Experiment gives Al (Fm-3m) a bulk modulus of 70 GPa (approximate). According to MEAM (force field), hcp Al [P63/mmc] has a bulk modulus B of 78 GPa.

At the PET-OMAD-S (machine-learned potential) level, YIn₂AlN₄ [#10] shows a bulk modulus B of 161 GPa.

At the MACE-MPA-0 (machine-learned potential) level, Ga₄PAsSb₂ [#40] shows a bulk modulus B of 56 GPa.

At the PET-OMAD-S (machine-learned potential) level, Zr4SiC [Imma] shows a bulk modulus B of 81 GPa.

Experimentally, RuO2 (Pa-3) has a bulk modulus of 399 GPa (cubic Pa-3). According to GFN1-xTB (tight binding), RuO₂ [#205] has a bulk modulus B of 184 GPa.

At the BLYP level, NaAs [P4/mmm] shows a bulk modulus B of 38 GPa.

At the MACE-MPA-0 (machine-learned potential) level, antifluorite Rh₂P shows a bulk modulus B of 234 GPa.

At the DFT-PBEsol level, K2Na3I5 [I4/mmm] shows a bulk modulus B of 14 GPa.

According to MACE-MPA-0 (machine-learned potential), Sn₆C₅Ge [#157] has a bulk modulus B of 109 GPa.

At the DFT-PBE level, AlInN₂ [#129] shows a bulk modulus B of 178 GPa.

According to SevenNet-0 (machine-learned potential), GaAlAsSb [#6] has a bulk modulus B of 49 GPa.

At the PET-OMat-S (machine-learned potential) level, Ni₆InBi [#25] shows a bulk modulus B of 139 GPa.

At the DFT (LDA) level, Mg₃Sb [#221] shows a bulk modulus B of 47 GPa.

According to MACE-MPA-0 (machine-learned potential), Pt₂Fe₃ [#71] has a bulk modulus B of 206 GPa.

At the PET-OMAD-S (machine-learned potential) level, Hg₂Zn₂S₃Se [#156] shows a bulk modulus B of 61 GPa.

According to DFT (r2SCAN), BaI2 [P-62m] has a bulk modulus B of 24 GPa.

At the MACE-MPA-0 (machine-learned potential) level, ScCrGa2 [P4/mmm] (remark: not the ground state) shows a bulk modulus B of 75 GPa.

According to WC, Li₂AgF₃ [#193] has a bulk modulus B of 68 GPa.

At the PET-MAD-S 1.6 (machine-learned potential) level, Cu₆InBi [#25] shows a bulk modulus B of 97 GPa.

At the PET-OMat-S (machine-learned potential) level, CuSrH₃ [#221] shows a bulk modulus B of 66 GPa.

At the SevenNet-l3i5 (machine-learned potential) level, Pb₃Si₃N₈ [#146] shows a bulk modulus B of 143 GPa.

At the vdW-DF-cx level, Janus SnSSe [#156] shows a bulk modulus B of 35 GPa.

According to PET-OMat-S (machine-learned potential), BiCo₆InN₂ [#123] has a bulk modulus B of 165 GPa.

At the rVV10 level, CsCl-type AuLi shows a bulk modulus B of 56 GPa.